Calculated properties

InGa$_2$AlAs$_4$ (Pmm2), V$_\text{As}^{×}$ (next to 2 Al and 2 In), 32-atom supercell, elemental reference states / PBEsol+D3(BJ) (remark: doubtful: it includes the strain energy of another functional's geometry) / formation energy: 2.95 eV
ScZrTaO6 (P42nm), neutral Zr-on-Ta antisite, 36-atom cell, from the pure elements / DFT (PBEsol) / formation energy: 1.14 eV
CZTS (P-42c), V$_\text{Sn}^{×}$, 32-atom supercell, elemental reference states / hybrid DFT (HSE06) (remark: doubtful: it includes the strain energy of another functional's geometry) / formation energy: 5.12 eV
Au$_4$In (C2/m), V$_\text{Au}^{×}$, 30-atom host supercell, Au-rich regime / PET-OMat-S (machine-learned potential) / formation energy: 0.20 eV
La$_8$Ge$_3$Se$_5$ (R-3m), V$_\text{Se}^{×}$ (site 2 of 3), 32-atom supercell, elemental reference states / hybrid DFT (HSE06) (remark: doubtful: it includes the strain energy of another functional's geometry) / formation energy: 5.16 eV
MgPd$_2$Ga (P6$_3$/mmc), V$_\text{Mg}^{×}$, 32-atom supercell, elemental reference states / TM (remark: doubtful: it includes the strain energy of another functional's geometry) / formation energy: 2.70 eV
Ca$_2$Pt$_3$Sb (R-3m), Sb$_\text{Pt}^{×}$, 24-atom supercell, elemental reference states / hybrid DFT (HSE06) (remark: doubtful: it includes the strain energy of another functional's geometry) / formation energy: 1.31 eV
SnSi$_4$CGe$_4$ (I-4m2), V$_\text{Si}^{×}$ (next to 4 Ge), 50-atom supercell, elemental reference states / DFT (PBEsol) / formation energy: -0.35 eV